DFT results

Formula	System	Theory	Remark	Result
polar orthorhombic HfO₂ whose cation sites are 3.12% Gd and 3.12% Sc, with 1.56% of the O sites vacant to compensate	zero stress, single Hf₃₀GdScO₆₃ SQS, homogeneous polarization switching via the tetragonal phase	DFT-r2SCAN	the same calculation in r2SCAN+rVV10 missed its lab check; real films switch at far lower fields	intrinsic coercive field from the path's steepest slope (forward) 16.0 MV/cm; intrinsic coercive field from the path's steepest slope (backward) 14.2 MV/cm
NH3 adsorbed on Si0.5Ge0.5(100), with OH on each dimer's Si and H on its Ge, on alternate sides of the row	coverage 0.82 per nm², intact	RPA+rSE@PBEsol//r2SCAN+rVV10	not checked against measurements; one random arrangement of the alloy	adsorption energy (negative if bound) -0.68 eV
aqueous cleavage of the Si-O bond of Si(OH)3-OAs(OH)2 (a cluster model of arsenic-doped oxide) by water	microsolvated by 3 additional waters, in pure water, associative channel	PBE0-D3(BJ)/SMD//B3LYP-D4	this method missed its lab check; the change with temperature is unreliable	log10 of the Eyring rate per bond in s⁻¹ (80 °C, in pure water) 0.6; log10 of the Eyring rate per bond in s⁻¹ (160 °C, in pure water) 1.1
tBuNH2 adsorbed on amorphous HfO2 with 6.7 OH per nm²	adsorbed without dissociation, 0.84/nm²	r2SCAN+rVV10	one small patch, and a learned potential made the glass	deformation energy of the surface 0.26 eV; deformation energy of the adsorbate 0.05 eV; interaction energy of the deformed adsorbate and surface -1.69 eV; nonlocal dispersion term of the adsorption energy -0.48 eV
gaseous LuCl3⁺	doublet, cation of: lutetium trichloride	ωB97X-D3(BJ)	-	shortest Lu-Cl distance (center to ligand) 2.307 Å; longest Lu-Cl distance (center to ligand) 2.445 Å; smallest Cl-Lu-Cl angle 66 degrees; largest Cl-Lu-Cl angle 116 degrees
MoO adsorbate on Mo(321)	-	rev-vdW-DF2	this method missed its lab check	formation energy (against Mo(s), H2O(g) and H2(g)) -1.48 eV
short-circuited Rh/BaTiO₃/Rh heterostructure (tetragonal P4mm film, all layers (001)-oriented)	17 cation planes thick, ending in BaO, fcc Rh strained to fit the film, abrupt single-domain model, planes counted from the interface that the polarization points away from	r2SCAN+rVV10	not checked against measurements	density of states at the Fermi level in cation plane 7 8e-07 per eV per cation; density of states at the Fermi level in cation plane 8 6.1e-06 per eV per cation; density of states at the Fermi level in cation plane 9 5.8e-08 per eV per cation; density of states at the Fermi level in cation plane 10 3.6e-06 per eV per cation; density of states at the Fermi level in cation plane 11 6.7e-08 per eV per cation; density of states at the Fermi level in cation plane 12 4.2e-05 per eV per cation
elementary step CO* -> C* + O* on the Ni(111) surface	-	RPBE//rev-vdW-DF2	not checked against measurements	reaction energy (each species adsorbed separately) 1.51 eV
Si(110), with one H on each top Si atom	band of the antisymmetric Si-C stretch of CH3 bonded to Si (mixed with the rock of CH3 bonded to Si; one mode per cell) at the reacting site after the step Si-H* + SiMe3(NMe2) → Si-SiMe3* + HNMe2, 1.3 nm² cell	DFT-PBEsol	the product may have lower forms	mean length of the stretching bonds 1.879 Å
α-GaN	Ga-site Fe adjacent to a vacancy on the N sublattice (Fe_Ga–V_N), charge +1, spin 5/2, about Cs symmetry, nucleus: Ga with 3 N at 1.92 Å, 3.23 Å from the atom with the most spin	r2SCAN on HSE06 geometries	the isotropic part lacks core polarization; in a test radical the isotropic part was over 25% off the all-electron value	isotropic ⁶⁹Ga hyperfine coupling a 14.4 MHz; axial ⁶⁹Ga hyperfine coupling b (A∥ = a + 2b) 2.05 MHz
surface reaction CH₃C(CH)NH_ads → CH₃C(CH)N_ads + H_ads on NiAl(110), Al/Ni termination	-	rev-vdW-DF2	this method missed its lab check	activation barrier from the adsorbed reactant 1.31 eV
AlN(0001) with 0.75 ML NH₂ and 0.25 ML NH₃ on the top-layer Al atoms	band of the wag of NH2 bonded to Al (mixed with the rock of NH2 bonded to Al; the 2nd highest in wavenumber of 3 such; 2 modes per cell), cell area 1.0 nm²	DFT-PBEsol	not checked against measurements; the slab has an unscreened polarization field	infrared intensity (per cell, field normal to the surface) 0.0 km/mol
regular network Zn-O bond near the interface of a-InGaZnO₄ with an a-SiO₂ overlayer	0.6 Å into the amorphous SiO2 from interface 1, total charge 0, reaction: Zn-O + H2 → Zn-H + H-O	HISS + transition-state theory with a kT/h prefactor	one path at one site in one model; the bonds that change differ from those named; not checked against measurements	log10 of the zero-point-corrected forward rate per second (at 125 °C) -20.5; log10 of the zero-point-corrected forward rate per second (at 400 °C) -6.6; log10 of the zero-point-corrected reverse rate per second (at 125 °C) 7.8; log10 of the zero-point-corrected reverse rate per second (at 400 °C) 10.1
gas-phase dissociative electron attachment e⁻ + TaCl4(NMe2) → TaCl3(NMe2)⁻ + Cl	-	ωB97M-V//ωB97X-D3(BJ)	not checked against measurements; a ground state's spin is unsure; spin-contaminated	thermochemical threshold energy at 0 K 2.58 eV
the reaction SiHCl3* → SiCl3* + H* on Ni-terminated δ-Ni2Si(100) (axes b < a < c)	-	harmonic transition-state theory on rev-vdW-DF2	this method missed its lab check on barriers; it probably has a faster way to split	log10 of the forward rate constant in s⁻¹ (200 °C) 12.9; log10 of the forward rate constant in s⁻¹ (300 °C) 13.0; log10 of the forward rate constant in s⁻¹ (400 °C) 13.0; log10 of the backward rate constant in s⁻¹ (300 °C, per site at unit coverages) 10.5; log10 of the reaction probability per collision from the gas (300 °C) 0.0
polar orthorhombic Hf₀.₅Zr₀.₅O₂ whose cation sites are 12.5% La and 6.25% Ti, with 3.12% of the O sites vacant to compensate	cell relaxed to zero stress, single Hf₁₃Zr₁₃La₄Ti₂O₆₂ SQS, all units switched together through Pbcm, oxygen penetrating the cation planes	DFT-PBEsol	the same calculation in r2SCAN+rVV10 missed its lab check; includes an atom's hop to another site; real films switch at far lower fields	intrinsic coercive field from the path's steepest slope (forward) 21.0 MV/cm; intrinsic coercive field from the path's steepest slope (backward) 37.8 MV/cm